Computed values

sinoite (disilicon dinitride oxide), complex formed by a P atom occupying a Si lattice site and a P atom occupying a Si lattice site, net charge 0 e by r²SCAN (remark: such values missed their lab check) → initial-state N 1s binding-energy shift from the perfect crystal (one atom 3.9 Å from the defect's centre) 0.56 eV, initial-state N 1s binding-energy shift from the perfect crystal (one atom 4.1 Å from the defect's centre) -0.30 eV
HfZrO4 [Pc], La on Hf's site next to Ta on Hf's site, polar orthorhombic phase, Hf and Zr in alternate (001) planes, charge -1, spin 1/2, about C1 symmetry, nucleus: O with 1 Hf at 2.12 Å, 2 Zr at 2.15 to 2.23 Å and 1 Ta at 2.23 Å, 2.23 Å from the atom with the most spin by PBEsol on HSE06 geometries → isotropic ¹⁷O hyperfine coupling a 0.90 MHz, axial ¹⁷O hyperfine coupling b (A∥ = a + 2b) -3.00 MHz, quadrupole coupling eQVzz/h of ¹⁷O -0.68 MHz, net spin on the atom (in its Voronoi cell) 0.035 electrons